First-principles data

At the r2SCAN+rVV10 level, the band of the bend of CH bonded to two C and Ru (mixed with the C-C stretch of CH3 bonded to C; C-C stretch of CH2 bonded to C and Ru; the higher in wavenumber of 2 such; one mode per cell) at the reacting site after the step O-H* + Ru(EtCp)(dmpd) → O-Ru(dmpd)* + EtCpH (dmpd = 2,4-dimethylpentadienyl) on hydroxylated (101) face of α-cristobalite SiO₂ with 4.9 OH nm⁻² present as single silanols (1.6 nm² supercell) (remark: such values missed their lab check in r2SCAN+rVV10; the product may have lower forms) shows a harmonic wavenumber of 1210 cm-1.